Simulation summary

We ran DFT-LDA on a (100)-oriented surface of In₃AlSb₄ [C2/m] (thickness t = 21.0 Å) (remark: doubtful: it includes the strain energy of another functional's geometry) and found that its surface energy is 0.55 J m-2. When a (010)-oriented surface of NbV₂C [Cmcm] (thickness t = 13.2 Å) is calculated with vdW-DF3-opt1 (remark: doubtful: it includes the strain energy of another functional's geometry), the surface energy is 3.16 J m-2. When a (001)-oriented surface of NiHfAs₂ [Pnma] (thickness t = 19.4 Å) is calculated with DFT-LDA (remark: doubtful: it includes the strain energy of another functional's geometry), the surface energy is 1.61 J m-2. We ran r2SCAN meta-GGA on the (10-11) surface of Ru2Pt3 [R-3m] (9.4 Å film) and found that its surface energy is 2.43 J m-2. We ran HSE06 hybrid DFT on the (100) surface of K3H2F [Immm] (7.7 Å film) and found that its surface energy is 0.33 J m-2. When a (110)-oriented surface of MgCu₅ [C2/m] (thickness t = 10.0 Å) is calculated with MS0 (remark: doubtful: it includes the strain energy of another functional's geometry), the surface energy is 1.58 J m-2. When a (0001)-oriented surface of Ti₄Co₃ [P6₃/m] (thickness t = 10.5 Å) is calculated with MEAM (force field), the surface energy is 2.31 J m-2. When the (100) surface of BaLaNO [Pca21] (11.1 Å film) is calculated with HSE06 hybrid DFT, the surface energy is 0.62 J m-2. When the (10-11) surface of NaMnCl3 [R-3] (10.8 Å film) is calculated with PET-OMat-S (machine-learned potential), the surface energy is 0.20 J m-2. When a (111)-oriented surface of Sc₆Ga₂N [Fm-3m] (thickness t = 20.1 Å) is calculated with r²SCAN+rVV10, the surface energy is 1.52 J m-2. We ran r2SCAN meta-GGA on a (110)-oriented surface of Cu₃GeO₄ [Pmn2₁] (thickness t = 8.3 Å) and found that its surface energy is 0.66 J m-2. When the (10-10) surface of Zr3IrRh2Zn3 [P-62m] (18.8 Å film) is calculated with optB88-vdW (remark: doubtful: it includes the strain energy of another functional's geometry), the surface energy is 2.11 J m-2. When a (100)-oriented surface of SrAg₃Ga₂ [C2/m] (thickness t = 14.8 Å) is calculated with HSEsol (remark: doubtful: it includes the strain energy of another functional's geometry), the surface energy is 0.80 J m-2. When the (010) surface of PdIn2 [Fddd] (7.4 Å film) is calculated with DFT (PBEsol), the surface energy is 0.91 J m-2. When a (110)-oriented surface of BaPdP [I4₁md] (thickness t = 12.4 Å) is calculated with SCAN+rVV10 (remark: doubtful: it includes the strain energy of another functional's geometry), the surface energy is 0.79 J m-2. We ran HSE06 hybrid DFT on a (010)-oriented surface of Mg₃Zn₃S₅Se [Cm] (thickness t = 5.9 Å) and found that its surface energy is 0.56 J m-2. We ran r2SCAN meta-GGA on a (11-20)-oriented surface of cesium hexafluoroiodate(V) [R-3] (thickness t = 12.2 Å) and found that its surface energy is 0.01 J m-2. We ran r2SCAN meta-GGA on a (110)-oriented surface of V₄Mo₄Cr [I4/mmm] (thickness t = 12.8 Å) and found that its surface energy is 2.75 J m-2. We ran DFT-LDA on a (010)-oriented surface of Pd₄Ni₂Ge₂Si [Amm2] (thickness t = 5.4 Å) (remark: doubtful: it includes the strain energy of another functional's geometry) and found that its surface energy is 1.94 J m-2. When a (010)-oriented surface of Ag₂Te₂S [C2/m] (thickness t = 8.5 Å) is calculated with DFT (PBEsol), the surface energy is 0.34 J m-2. When a (11-20)-oriented surface of ScIn₂N₃ [P3m1] (thickness t = 3.5 Å) is calculated with PET-MAD-S 1.6 (machine-learned potential), the surface energy is 1.32 J m-2. When the (10-10) surface of IrCo4Pt [P-3m1] (6.8 Å film) is calculated with HSE06 hybrid DFT (remark: doubtful: it includes the strain energy of another functional's geometry), the surface energy is 1.89 J m-2. We ran PET-OMat-S (machine-learned potential) on a (110)-oriented surface of MoFe₂Al [Fm-3m] (thickness t = 6.1 Å) (remark: not the ground state) and found that its surface energy is 2.29 J m-2. When a (11-20)-oriented surface of Sc₄RhInGa₂ [R-3m] (thickness t = 9.5 Å) is calculated with HSE06 hybrid DFT (remark: doubtful: it includes the strain energy of another functional's geometry), the surface energy is 1.10 J m-2. We ran DFT-LDA on a (110)-oriented surface of MgScZnIn [F-43m] (thickness t = 16.8 Å) (remark: doubtful: it includes the strain energy of another functional's geometry) and found that its surface energy is 1.21 J m-2. When a (110)-oriented surface of BaHg₂ [Imma] (thickness t = 6.5 Å) is calculated with WC, the surface energy is 1.14 J m-2. We ran PET-OMat-S (machine-learned potential) on the (110) surface of ScInMnSe3 [Cmcm] (3.7 Å film) (remark: not the ground state) and found that its surface energy is 0.46 J m-2. We ran DFT-LDA on the (010) surface of RhPtGe2 [Pmn21] (5.5 Å film) (remark: doubtful: it includes the strain energy of another functional's geometry) and found that its surface energy is 2.17 J m-2. We ran HISS on a (110)-oriented surface of Zr₅TaZn₄ [P4/mmm] (thickness t = 9.4 Å) (remark: doubtful: it includes the strain energy of another functional's geometry) and found that its surface energy is 1.99 J m-2. We ran r²SCAN+D3(BJ)-ATM+SOC on a (100)-oriented surface of AuIn₃ [Pmmn] (thickness t = 10.4 Å) (remark: doubtful: it includes the strain energy of another functional's geometry) and found that its surface energy is 0.74 J m-2. When a (010)-oriented surface of BaAg₅Zn₂ [Immm] (thickness t = 7.6 Å) is calculated with HSE06 hybrid DFT (remark: doubtful: it includes the strain energy of another functional's geometry), the surface energy is 0.70 J m-2. When the (100) surface of MoPd7 [I4/mmm] (5.8 Å film) is calculated with r²SCAN+SOC (remark: doubtful: it includes the strain energy of another functional's geometry), the surface energy is 1.95 J m-2.